DFT results

ordered AlSb0.75As0.25 [P-43m, No. 215], point defect Pb_Al, alloy with ordered site occupancies / DD-RSH-CAM (remark: spin-orbit coupling matters here, and is left out; this method missed its lab check) / transition level above valence band (+1/0) 1.06 eV / transition level below conduction band (+1/0) 0.41 eV / transition level above valence band (0/-1) 1.34 eV / transition level below conduction band (0/-1) 0.13 eV